Simulation summary

DFT-r2SCAN gives In12Tl2Mg5Si5Sb2As2P20 (C2) an energy above competing phases of 26 meV/atom.
DFT-r2SCAN gives Pd2Ni3Si5 (P21/c) a density of 6.73 g/cm³, an energy above competing phases of 44 meV/atom, a cohesive energy of 5.01 eV/atom and a states at Fermi level of 0.29 per eV per atom.
DFT-HSE06 predicts that Al2BaC2 (I4/mcm) has a calculated least direct gap of 1.51 eV and a calculated band gap with spin-orbit coupling of 1.35 eV.
DFT-r2SCAN predicts that the WBiCaNaO6(100) surface (Pna21) has a surface energy of 0.36 J/m².